Computed values

compound & space group & system & functional & remark & result \\
\hline
Co monomer on a monolayer of Ru strained pseudomorphically to Pt(111) & - & - & PBEsol & the same calculation in r2SCAN+rVV10 missed its lab check on metal adatoms; the added element's arrangement is assumed & adsorption energy from the free atom (negative if bound) -5.557 eV \\
atomic N adsorbed on Ir(111) precovered with 1.9 (Cp) per nm² & - & 1.61 nm² cell & r2SCAN+rVV10//rev-vdW-DF2 & the same calculation in rev-vdW-DF2 missed its lab check on clean surfaces; the layer has a lower arrangement that the search missed & formation energy (against NH3(g) and H2(g)) 0.60 eV \\
partially Br-exchanged AlN(10$\bar{1}$0) (1.1 NH$_{2}$ per nm² replaced by Br), originally with one NH$_{2}$ on each top Al and one H on each top N & - & reaction NH2(surface) + 1/2 Br2(g) → Br(surface) + 1/2 N2(g) + H2(g), 0.93 nm² surface cell & r2SCAN+rVV10 & not checked against measurements & mean reaction energy (from zero up to this coverage) -0.50 eV \\
bare monoclinic HfO2(001) & - & ordered monolayer of the sulfonic acid C6H6O3S (R-SO3H → RSO3* + H*, R = phenyl, H* on a surface anion), 3.79 molecules per nm², 2 per cell & optB88-vdW on rev-vdW-DF2 geometries & not checked against measurements; the surface may rebuild to a lower form & reaction energy per molecule (from the uncoated surface and the gas, negative if favourable) -3.19 eV \\
α-cristobalite SiO$_{2}$(101) surface with 4.9 single silanol groups per nm² & - & band of the torsion of OH bonded to Hf (one mode per cell) at the reacting site before the step Hf-O-H* + ZrCl4 → Hf-O-ZrCl3* + HCl (earlier: HfCl4 binds at O-H and loses Cl as HCl, then H2O replaces the grafted group's Cl with OH, releasing HCl (three times)), cell area 1.6 nm² & PBEsol & not checked against measurements; less sure, as it couples to atoms that were held; rough, from few k-points & infrared intensity (per cell, summed over both in-plane directions) 10 km/mol \\
Br-doped CdTe (F-43m, 2.3×10²⁰ cm⁻³, 1.56% of Te sites substituted) & - & neutral dopants in a periodic supercell, lattice constants fixed at the undoped r2SCAN+rVV10 values, without SOC & LAK on r2SCAN geometries & not checked against measurements & band velocity relative to the undoped band's (corrected for the array's band folding, at the Fermi surface) 0.96; spectral weight kept by the unfolded band (at the Fermi surface) 84 %; share of the band on Br (at the Fermi surface) 1.8 %; share of the band on the replaced atom before doping (at the Fermi surface) 0.9 % \\
one Cl atom on free-standing monovacancy (V_C) graphene & - & - & RPBE-D3(0) on r2SCAN+rVV10 geometries & r2SCAN+rVV10 missed the one such barrier measured; partly strain, at r2SCAN+rVV10's lattice constant & energy relative to an adatom on the pristine sheet (at the transition state for passing through) 2.43 eV \\
HfSiO$_{4}$ & I4$_{1}$/amd & F-H pair (F$_{O}$–H$_{i}$), charge +1, spin 1/2, about C1 symmetry, nucleus: F with 1 Si at 1.70 Å and 2 Hf at 2.28 to 2.60 Å, part of the defect, 2.01 Å from the atom with the most spin & r2SCAN on HSE06 geometries & this charge is never the stable one; in a test radical the isotropic part was over 25% off the all-electron value & isotropic ¹⁹F hyperfine coupling a 420 MHz; axial ¹⁹F hyperfine coupling b (A∥ = a + 2b) 118 MHz \\
clean monoclinic ZrO$_{2}$(001) surface & - & etch step *OH + *OH → *O + H2O(g) (H2O forming from OH and a neighbouring OH; once the site has reacted with 2 HF), 1.07 nm² surface cell & rev-vdW-DF2//r2SCAN+rVV10 & not checked against measurements; the initial surface may have a lower form; the surface is metastable, as it has a lower form & reaction energy (to the separated products) 2.10 eV; reaction energy (to the adsorbed products, before desorption) 0.88 eV \\
Ru(0001), with a quarter layer of O in hcp hollows (2×2) & - & band of the torsion of CH3 bonded to three Ru (one mode per cell) at the reacting site after the step AlMe3 → AlMe2* + Me*, 1.0 nm² cell & rev-vdW-DF2 & not checked against measurements; the product may have lower forms & infrared intensity (per cell, field normal to the surface) 0.0 km/mol \\
CsCl-type RuAl(110)/12.7 N atoms per nm²/CsCl-type RuAl(110) junction & - & bottom-to-top order, close-packed directions parallel & PBEsol + Landauer transport & the same calculation in r2SCAN missed its lab check on sharp joins of pure metals; an idealized interface; its magnetic state is unsure; a lower structure may exist & specific resistance 2.87 fΩ m²; mean electron reflection probability 79.7 %; Landauer conductance per area 0.2776 ×10¹⁵ S/m² \\
subsurface interstitial F under the Si-terminated PtSi(011) surface & - & axes b < a < c, 1.3 F atoms/nm², most stable site 2.37 to 4.73 Å deep & r2SCAN+rVV10 on rescaled rev-vdW-DF2 geometries & the same calculation in rev-vdW-DF2 missed its lab check on pure metals & absorption energy (F taken from gaseous HF minus ½ H2, negative if exothermic) 2.04 eV; energy relative to F on the surface 4.08 eV \\
Ti$_{5}$Si$_{3}$ & P6$_{3}$/mcm & F$_{i}$ migration, parallel to [001], where diffusion is fastest, HF and H$_{2}$ partial pressures of 1 bar each, dilute-solution approximation, ignoring compound formation & r2SCAN + harmonic transition-state theory & not checked against measurements; beyond the dilute limit, so only a formal value & log10 of the permeability in atoms/(m s) (100 °C) 11.8; log10 of the permeability in atoms/(m s) (400 °C) 14.1; log10 of the permeability in atoms/(m s) (800 °C) 15.3 \\
reaction Rh(C2H4)2(Cp)* → Rh(cyclo[CCHCHCHCH])(C2H4)2* + H* on Rh(100) & - & - & rev-vdW-DF2 & the barrier may be far too high, as the path may not begin at the reactant's lowest pose & C-H distance in the transition state (breaking bond) 1.54 Å; magnitude of the transition state's imaginary frequency (rigid slab) 748 cm-1; net Bader charge on the adsorbate in the transition state -0.43 e; zero-point correction to the forward barrier -0.19 eV \\
HfZrO$_{4}$ & Pc & N substitutional on O (N$_{O}$), O site, 2 Hf + 2 Zr neighbours at a mean 2.19 Å, net moment 0 μB at charge +7 and 1 μB at charge +6, metastable form at charge +6 & HSE06 + one-dimensional multiphonon theory & it has rearranged away from the named sites; one charge is never the lowest (negative U); an unsure charge correction; a lower structure may be missing; from an extrapolated curve; near or past the s-wave limit, so it only shows fast capture; such values missed their lab check badly, and real capture can be far faster & direct multiphonon capture cross-section at 300 K (electron capture at charge +7) 1.5e-14 cm²; direct multiphonon capture cross-section at 150 K (electron capture at charge +7) 1.2e-14 cm²; direct multiphonon capture cross-section at 450 K (electron capture at charge +7) 2.4e-14 cm²; direct multiphonon capture coefficient at 300 K (electron capture at charge +7) 1.3e-07 cm³/s; activation energy of the capture cross-section near 300 K (electron capture at charge +7) 0.02 eV \\
Al(CH$_{3}$CH(CH$_{2}$)CH$_{3}$)F$_{2}$* → Al(CH$_{3}$CH(CH$_{2}$)CH$_{3}$)F* + F* on the Al-terminated Ni$_{2}$Al$_{3}$(10$\bar{1}$1) surface & - & - & RPBE//rev-vdW-DF2 & this method puts whole depositions too far uphill & reaction energy (each species adsorbed separately) 0.36 eV \\
β-Ga$_{2}$O$_{3}$ & C2/m & Li-Zn pair (Li$_{Ga}$–Zn$_{Ga}$), charge 0, spin 1/2, on the Ga site with 4 O at a mean 1.84 Å and the Ga site with 4 O at a mean 1.84 Å, about C1 symmetry, nucleus: Ga with 4 O at 1.83 to 1.86 Å, 3.2 Å from the atom with the most spin & HSE06 & - & quadrupole coupling eQVzz/h of ⁶⁹Ga -15.3 MHz; field-gradient asymmetry η 0.85; net spin on the atom (in its Voronoi cell) -0.003 electrons; net s spin on the atom (in its PAW sphere) -0.002 electrons; net p spin on the atom (in its PAW sphere) -0.003 electrons; net d spin on the atom (in its PAW sphere) 0.002 electrons \\
bimolecular gas-phase abstraction step GeH$_{3}$ + NbF$_{5}$ → GeH$_{3}$F + NbF$_{4}$ & - & - & ωB97X-D3(BJ) & - & Nb-F distance (reacting bond in the first reactant) 1.87 Å; Nb-F Mayer bond order (reacting bond in the first reactant) 0.93; Hirshfeld charge on the Nb in the first reactant 1.16 e \\
zincite (ZnO) & - & Br substitutional on O (Br$_{O}$), defects of charge +1 at 1 × 10²⁰ cm⁻³, no scattering by free electrons or holes & r2SCAN + T-matrix and Boltzmann transport & this method missed its lab check on dopants that give free carriers; the defect's scattering is probably a little low & mean phonon-defect scattering rate from the force-constant change alone (1.5 THz) 1.9 ns⁻¹; mean phonon-defect scattering rate from the force-constant change alone (2 THz) 19 ns⁻¹; mean phonon-defect scattering rate from the force-constant change alone (3 THz) 59 ns⁻¹; mean phonon-defect scattering rate from the force-constant change alone (4 THz) 52 ns⁻¹ \\
C interstitial transport along the (110) twin in MnP-structured NiSi & - & - & RPBE & not checked against measurements & segregation energy from the same defect in bulk NiSi (negative if bound) -0.67 eV \\
clean tantalum (110) surface & - & ordered monolayer of C6H6O (R-OH → RO* + ½ H2, R = phenyl), molecular coverage 3.72 nm⁻², 2 per periodic cell & optB88-vdW on rev-vdW-DF2 geometries & not checked against measurements; noisy by about 0.05 eV & work function of the uncoated surface 5.00 eV \\
elementary step HCOOH* → HCO* + OH* on Mo(110) at an O precoverage of 10.7 nm⁻² & - & surface cell area 1.12 nm² & r2SCAN+rVV10//rev-vdW-DF2 & the same calculation in rev-vdW-DF2 missed its lab check on clean surfaces' barriers; the layer rearranges into a lower form than its reference; the layer has a lower arrangement that the search missed; the barrier may be far too high, as the path may not begin at the reactant's lowest pose; counts from the reactant's rearranged layer; the top may be too high, as its layer is in a higher form than the reactant's & activation barrier from the adsorbed reactant 0.49 eV \\
H2 adsorbed on Al-terminated Al3Ti(110) precovered with 11.4 Cl per nm² & - & 1.4 nm² cell & rev-vdW-DF2 & this method missed its lab check on clean surfaces; the surface itself rearranges; an adsorbed state may be short-lived; the layer has a lower arrangement that the search missed; may include a further rebuilding of the surface & adsorption energy (negative if bound) -0.07 eV; change in adsorption energy from the clean surface (positive if weaker) -0.02 eV \\
interstitial O near the interface of amorphous HfO2 on amorphous Al2O3 & - & 3.1 Å into the amorphous HfO2 from interface 1, bonded to 2 Hf + 1 O at charge +2, bonded to 3 Hf at charge -2 & TASK & one site in one model; shallow levels aren't counted; includes a wider rearrangement of the stack; the defect moves or rebonds away from this site & stable charge with the Fermi level at the VBM of amorphous HfO2 0.00 e; stable charge with the Fermi level at the CBM of amorphous HfO2 -2 e \\
the reaction Sc(MeCp)3(g) + SiHCl3(g) → ScSi(s) + 3 cyclo[C(CH2)CHCHCHCH](g) + 1/2 H2(g) + 3 HCl(g) & - & - & ωB97M-V with measured sublimation enthalpies and rev-vdW-DF2's formation energy of the solid & this method missed its lab check & reaction enthalpy at 298 K 7.80 eV \\
amorphous In-Ga-Zn oxide (In:Ga:Zn = 1:2:1) & - & Zn atom (bonded to 5 O; to 4 O without the defect; 3.70 Å from the defect) at an O vacancy with one H 3.9 Å away (charge -1; as H on metal; the missing O was bonded to 1 In and 2 Ga; the metals nearest to the vacant site are In at 1.4 Å, Ga at 1.7 Å, Zn at 2.2 Å, Ga at 2.8 Å and Zn at 3.6 Å) & HSE06 on r2SCAN geometries & such values missed their lab check; a learned potential made the glass; metals trap two of the electrons, and in HSE06 such forms are almost never as stable as charge +1 & quadrupole coupling C_Q of ⁶⁷Zn -24.8 MHz \\
Al$_{8}$SbAs$_{7}$ & F$\bar{4}$3m & Cl interstitial (Cl$_{i}$), ordered alloy & HSE06 & a lower state may be missing; this method missed its lab check & highest stable charge 1 e; lowest stable charge -1 e \\
amorphous In-Ga-Zn-O (In:Ga:Zn = 3:2:1) & - & Ga atom (bonded to 4 O; 3.40 Å from the defect) at an O vacancy holding two H (charge +2; as one H on metal and a hydroxyl; the missing O was bonded to 2 In and 1 Ga; nearest metals In at 2.0 Å, In at 2.1 Å, Ga at 2.8 Å, Ga at 3.0 Å and Ga at 3.4 Å) & r2SCAN & such values missed their lab check; a learned potential made the glass & quadrupole coupling C_Q of ⁷¹Ga 20.1 MHz; field-gradient asymmetry η 0.84 \\
amorphous In-Zn-O with In:Zn = 2:1 & - & Zn atom (bonded to 4 O; 3.80 Å from the defect) at an O vacancy holding one H (charge -1; as H on metal; the missing O was bonded to 4 In; nearest metals In at 2.0 Å, In at 2.2 Å, In at 2.3 Å, In at 2.6 Å and Zn at 3.5 Å) & LAK on r2SCAN geometries & such values missed their lab check; a learned potential made the glass; it may ionize in a larger cell; metals trap two of the electrons, and in HSE06 such forms are almost never as stable as charge +1 & quadrupole coupling C_Q of ⁶⁷Zn 19.5 MHz \\
amorphous In-Ga-Zn-O (In:Ga:Zn = 2:1:1) & - & Zn atom (bonded to 5 O; 2.67 Å from the defect) at an O vacancy holding one H (charge -1; as H on metal; the missing O was bonded to 2 In and 1 Ga; nearest metals In at 2.0 Å, In at 2.1 Å, Ga at 2.1 Å, Zn at 2.7 Å and Zn at 3.2 Å) & r2SCAN & not checked against measurements; a learned potential made the glass; it may ionize in a larger cell; metals trap two of the electrons, and in HSE06 such forms are almost never as stable as charge +1; without the cell's charged background, about 0.2 eV higher per unit of positive charge; with the core hole its sign may differ & initial-state Zn 1s binding-energy shift (relative to its element's mean in the defect-free film) 0.16 eV; initial-state Zn 1s binding-energy shift (relative to the same atom without the defect) -0.01 eV \\
underdense amorphous InGaZnO$_{4}$ of density 4.75 g/cm³ & - & O atom (bonded to 1 In and 2 Zn; 3.10 Å from the defect) at an O vacancy with one H 3.0 Å away (charge -1; as H on metal; the missing O was bonded to 2 In and 1 Zn; the metals nearest to the vacant site are In at 1.4 Å, In at 2.4 Å, Zn at 2.6 Å, Ga at 3.1 Å and In at 3.7 Å) & HSE06 on r2SCAN geometries & such values missed their lab check; a learned potential made the glass; metals trap two of the electrons, and in HSE06 such forms are almost never as stable as charge +1 & quadrupole coupling C_Q of ¹⁷O 5.06 MHz \\
amorphous In-Ga-O with In:Ga = 1:1 & - & O atom (bonded to 2 In and 1 Ga; 3.78 Å from the defect) at an O vacancy (charge +2; the missing O was bonded to 3 In and 1 Ga; nearest metals In at 2.3 Å, Ga at 2.4 Å, In at 2.6 Å, In at 2.8 Å and In at 3.8 Å) & HSE06 on r2SCAN geometries & such values missed their lab check; a learned potential made the glass & quadrupole coupling C_Q of ¹⁷O 5.54 MHz \\